{"formula": "ZnBeSi2N4", "sg": "I-4", "xc": "r2SCAN", "net spin moment [μB/atom]": 0.00}
{"formula": "AgCd2InSe4", "sg": "I-42m", "case": "(102) surface", "xc": "r2SCAN+rVV10", "valence band maximum below the vacuum level [eV]": 5.79}
{"formula": "orthorhombic ScTcAl", "sg": "Imma, no. 74", "xc": "r2SCAN", "net spin moment [μB/atom]": 0.00}
{"formula": "monoclinic Cu3TiO4", "sg": "P2/m, no. 10", "xc": "r2SCAN+U, with HSE06's ε∞", "ε_s": 23.1}